a bilayer of H-WSeTe (Se-W-Te from the bottom) in AbA AbA stacking (stacking sequence read from the bottom up, capital letters denote anions) was studied in HSE06-D3(BJ) on r2SCAN+rVV10 geometries (remark: not checked against measurements; sensitive to the layer spacing, which this method didn't relax), where its energy relative to AbA BcB stacking equals 167.06 meV per unit cell.